DFT results

[r2SCAN] BeZn4SeTe4 [R3m, no. 160]: effective mass of electrons = 0.17 m_e
[PBEsol] RbAu3S2 [P-3m1, no. 164] (remark: doubtful: two programs disagree under PBEsol): effective mass of electrons = 0.42 m_e
[r2SCAN] BePb3STe3 [R3m]: effective mass of electrons = 1.09 m_e
[SCAN+rVV10] CsRb2InBr2Cl2 [P2/m, no. 10]: effective mass of electrons = 0.73 m_e
[r2SCAN] B2PN [I-42d, no. 122] (remark: doubtful): effective mass of electrons = 0.37 m_e
[LDA (VWN)] NaCaP [F-43m]: effective mass of electrons = 0.69 m_e
[r2SCAN] TlMgBiBr6 [P312, no. 149]: effective mass of electrons = 1.01 m_e
[r2SCAN] NaAgS [P4/nmm, no. 129]: effective mass of electrons = 0.18 m_e
[LDA] K2ZrF6 [P-31m, no. 162]: effective mass of electrons = 0.78 m_e
[PBEsol] Fr6Te2SeS [P3, no. 143] (remark: doubtful): effective mass of electrons = 0.23 m_e
[r2SCAN+D3(BJ)+SOC] Ag3ZrF7 [Cm, no. 8]: effective mass of electrons = 0.69 m_e
[r2SCAN] GaAsO4 [Cmmm, no. 65]: effective mass of electrons = 0.25 m_e
[r2SCAN] AuGa5Te8 [P-42m, no. 111]: effective mass of electrons = 0.12 m_e
[r2SCAN] Pt4Sn3SiS4 [P1, no. 1]: effective mass of electrons = 0.23 m_e
[PBEsol] NaCuMgSnSe4 [I-4, no. 82]: effective mass of electrons = 0.08 m_e
[r2SCAN] Zn3Sc2O6 [R3m, no. 160]: effective mass of electrons = 0.36 m_e